[r²SCAN] PtO [P4_2/mmc, #131]: formation enthalpy = -0.40 eV atom⁻¹; vs expt.: formation enthalpy = -71.18 kJ/mol (298 K)
[r²SCAN] Sr2Ni2GeP (101) [P2_1, #4], without spin polarization: WF = 2.33 eV
[r²SCAN] WMo2C3 [R32, #155], dilute limit of Cu doping: enthalpy of dissolution per Cu atom = 3.93 eV, enthalpy of solution of Cu at saturation = 3.93 eV, relaxation volume of the Cu solute = -1.0 Å³, heat of solution at saturation minus that from the element = 0.00 eV
[r²SCAN] ordered Sc0.8In0.2N [I4/m, #87]: formation enthalpy = -1.71 eV atom⁻¹
[r²SCAN+U+rVV10] Na4Fe3Ge3O12Cl [P-43n, #218]: modulus of rigidity (G) = 17 GPa, elastic modulus = 45 GPa
[r²SCAN] ZrZnPb (11-20) [P6_3/mmc, #194]: WF = 4.00 eV
[r²SCAN] rock-salt ZrN [Fm-3m, #225]: volumetric mass density = 7.25 g/cm³, cohesive energy of the solid = 7.18 eV atom⁻¹, DOS at EF = 0.32 per eV per atom; vs expt.: density = 7.32 g/cm³ (fcc), cohesive energy = 7.52 eV per atom (NaCl type)
[r²SCAN] Pt2SnSb (20-21) [P-6m2, #187]: surface energy = 0.99 J/m2
[r²SCAN+rVV10] InGaS3 [R3m, #160]: exfoliation energy normalised by in-plane area = 21.8 meV Å⁻²
[r²SCAN] ordered NiGe0.25Si0.75 [P2_1/m, #11]: bulk modulus = 172 GPa
[HSEsol] Mg11Hg4SnTe16 [C222, #21], without spin polarization: calculated band gap = 0.39 eV
[r²SCAN] Ga2S3 [P63cm]: total magnetic moment per atom = 0.00 Bohr magnetons per atom
[r²SCAN+rVV10] CaMgTe2 [Pnma, #62]: formation enthalpy = -1.44 eV atom⁻¹
[r²SCAN] W2Al [P4/nmm, #129]: average volume per atom = 15.5 Å³ per atom
[r²SCAN+U+rVV10] Al2CrTe4 [P-3m1, #164]: average volume per atom = 30.1 Å³ per atom
[r²SCAN] Rh2FeIn (221) [Fm-3m, #225]: WF = 4.32 eV
[r²SCAN+rVV10] Cs2CuTaSe4 [Fddd]: modulus of rigidity (G) = 7 GPa, elastic modulus = 18 GPa
[r²SCAN] MoSn16Ge15Si31As [P1, #1]: modulus of rigidity (G) = 45 GPa, elastic modulus = 112 GPa
[r²SCAN+rVV10] orthorhombic BaCl2: volumetric mass density = 3.99 g/cm³, energy relative to the most stable decomposition products = -2892 meV atom⁻¹, cohesive energy of the solid = 4.65 eV atom⁻¹; vs expt.: density = 3.856 g/cm³ (α), cohesive energy = 4.42 eV per atom (heats of formation)
[r²SCAN] Y2Si3 [Cmcm], (131) surface: ΔE_ads of undissociated N2 at the r²SCAN level = -0.42 eV
[r²SCAN] Pd5AlTe [P4/mmm, #123]: bulk modulus = 142 GPa
[r²SCAN] Sc6Ni8Zn15 [Fm-3m, #225]: formation enthalpy = -0.37 eV atom⁻¹
[r²SCAN+rVV10] Li7BiS2 [I41md]: modulus of rigidity (G) = 30 GPa, elastic modulus = 70 GPa
[r²SCAN] RbCa2Th2Ti4VO16 [P-1, #2]: modulus of rigidity (G) = 52 GPa, elastic modulus = 136 GPa